Calculated properties

* Pt6Mn5Ru (C2/m): MACE-MPA-0 (machine-learned potential) (remark: not the ground state; without LO-TO splitting) highest phonon wavenumber at q = 0 (without LO–TO splitting) 220 cm-1
* Sr3Tl (P4/mmm), on the lattice of Sr3Al: PET-OMat-S (machine-learned potential) C44 11.72 GPa, ν_VRH 0.234, longitudinal wave velocity of the polycrystalline aggregate 2.659 km/s, polycrystalline shear wave velocity 1.566 km/s, elastic-constant Debye temperature TD 148.1 K
* As1 F1 O1 (P2₁), starting from the P1 structure: SevenNet-0+D3(BJ) (machine-learned potential) bulk modulus 13 GPa
* Mg1 Pb1 Pd4 Sn1 Y1 (C2/m), at 5 GPa: DFT (PBEsol) computed VBM–CBM gap 0.00 eV
* Hf4WMn5 (P4/mmm): r2SCAN meta-GGA (remark: doubtful: the cells may be in different spin or electronic states, so their differences needn't come from the stated change) C44 66.46 GPa
* Mo2 S6 Ti1 (P-31m): r2SCAN+rVV10 heat of formation -1.02 eV/atom
* Bi1 O6 Pb2 Ta1 (C2/m): MACE-MPA-0+D3(BJ) (machine-learned potential) bulk modulus 129 GPa
* β-arsenic(III) telluride, +2.25% biaxial strain parallel to (0001), zero out-of-plane strain: rev-vdW-DF2 strain energy per atom 9.561 meV/atom, average in-plane normal stress (+ tensile, − compressive) 2.325 GPa
* Pd2Se3 (Cmcm): rev-vdW-DF2 atomic volume 22.7 Å³ per atom
* Al1 Au1 Mg2 Te4 (I-42m), same cell size and shape as Mg₂AgAlTe₄: MACE-MPA-0 (machine-learned potential) bulk modulus 39 GPa
* Ge1 Se3 Y4 (P2/c), same cell size and shape as Sc₄GeSe₃: r2SCAN meta-GGA average nearest-neighbour interatomic distance 2.714 Å, average Y-site bond length (6 nearest neighbors) 2.747 Å
* Co1 Mn1 (P4/mmm): DFT (PBEsol) (remark: not the ground state) ρ_calc 9.363 g/cc, cell parameter a 2.413 Å, minimum nearest-neighbour distance for Co 2.413 Å